Computed values

## H-modified TiN(100) (1.4 H nm⁻² added to the bare surface), recoil ejection of TiH from the surface, single trajectory, recoil energy 8.95 eV, whole TiH group kicked along the outward surface normal, 5 Ti–N bonds to the surface, group's Ti atom 1.75 Å below the topmost atom, 0.71 nm² cell, 0 K
r²SCAN molecular dynamics results
restoring force on the TiH group at t = 8.8 fs: 2.90 eV/Å
restoring force on the TiH group at t = 19.3 fs: 4.37 eV/Å
restoring force on the TiH group at t = 29.8 fs: 4.06 eV/Å
restoring force on the TiH group at t = 43.3 fs: 3.04 eV/Å
restoring force on the TiH group at t = 62.8 fs: 1.19 eV/Å
restoring force on the TiH group at t = 88.3 fs: 0.83 eV/Å